[DFT-PBEsol] ordered LiTa0.5Nb0.5O3 (P4mm, No. 99), molybdenum incorporated on the niobium sublattice, 1 in 4 (remark: doubtful: the moment doesn't fit the electron count, so bands are partly filled on this k-mesh): theoretical largest Eg near the Fermi energy = 1.433 eV, theoretical highest occupied to lowest unoccupied eigenvalue gap = 0.000 eV
[CAM-B3LYP+SOC] ordered GeSb2S1.5Te2.5 (Cm, No. 8): theoretical largest Eg near the Fermi energy = 0.780 eV, theoretical highest occupied to lowest unoccupied eigenvalue gap = 0.780 eV